Calculated properties

crystal & symmetry & system & method & remark & result \\
\hline
Ti2MoRh & Fm-3m & - & r²SCAN & - & cell length a 6.219 angstrom; ρ 8.134 g/cm3; average nearest-neighbor distance ⟨dNN⟩ 2.693 angstrom \\
Au3Cu7 & C2/m & - & r²SCAN & - & cell volume per atom 13.4 Å^3/atom \\
ordered Hf0.5Ti0.5SeTe & No. 12 & using the HfSnSe2Te2 cell parameters & rev-vdW-DF2 & - & average nearest-neighbor distance ⟨dNN⟩ 2.736 angstrom; average distance from the Ti site to its 6 nearest neighbors 2.772 angstrom \\
Ca2BiSbO6 & No. 12 & - & PBEsol & - & VRH shear modulus G 52.12 GPa; VRH-averaged elastic modulus E 138.7 GPa; νH 0.331; isotropic aggregate VP 5.835 km s⁻¹; aggregate shear-wave velocity VS 2.936 km s⁻¹ \\
ZrSiS4 & No. 88 & - & SevenNet-l3i5 (machine-learned potential) & - & C44 20.15 GPa; νH 0.340; isotropic aggregate VP 5.987 km s⁻¹; aggregate shear-wave velocity VS 2.946 km s⁻¹; Debye characteristic temperature from elastic data 367.2 K \\
MgRh4Ga3 & No. 65 & - & vdW-DF2 & doubtful: it includes the strain energy of another functional's geometry & formation energy per atom -0.49 eV/atom \\
LiBa4Ta3O12 & No. 229 & - & PBEsol & - & VRH shear modulus G 88.46 GPa; VRH-averaged elastic modulus E 218.7 GPa; C11 254.6 GPa; C12 79.63 GPa; C44 89.14 GPa \\
ordered GeS0.25Se0.75 & No. 123 & - & PBEsol & without LO-TO splitting & top zone-centre optical mode 193 1/cm \\
Nb2Re2S7Te & Pm & +1% uniaxial strain along [010] & HSE06+D3 & - & theoretical Eg (direct) 1.603 eV; strain energy 1.121 meV atom⁻¹; uniaxial stress (+ tensile, − compressive) 2.012 GPa \\
ScInPbCl6 & No. 149 & uniaxial strain ε = +0.5% along [0001] & PBEsol & - & cell volume per atom 30.7 Å^3/atom \\
Mg2Zr2Mn & I4/mmm & -3% uniaxial strain along [110], other dimensions held & PBEsol+DMFT & - & maximum long-time d-shell magnetic moment in the paramagnetic phase 0.257 μ_B; largest instantaneous d-shell magnetic moment 1.853 μ_B; mass enhancement factor 1.111 \\
La4FeCuCo2Ge8 & No. 8 & under an applied pressure of 2.5 GPa & r²SCAN & - & density of states within about 0.4 eV of the Fermi energy 0.500 states/eV per atom \\
La4GeTeSe2 & I4/mmm & - & SevenNet-0 (machine-learned potential) & - & C44 7.85 GPa; νH 0.359; isotropic aggregate VP 3.673 km s⁻¹; aggregate shear-wave velocity VS 1.721 km s⁻¹; Debye characteristic temperature from elastic data 184.6 K \\
tetrachlorosilane (SiCl4) & No. 217 & under an applied pressure of 2 GPa & r²SCAN0 & - & theoretical band gap 8.30 eV \\
Pd3In & No. 221 & uniaxial strain ε = +0.8% along [111] & LDA & - & density of states within about 0.2 eV of the Fermi energy 0.853 states/eV per atom; average Fermi velocity 3.408 10⁵ m/s \\
ordered ScHf0.5Zr1.5Zn3 & No. 107 & (001)-plane biaxial strain: +1% & PBEsol & - & density of states within about 0.4 eV of the Fermi energy 0.728 states/eV per atom; strain energy 0.759 meV atom⁻¹; mean in-plane stress σ∥ (positive = tensile) 0.678 GPa \\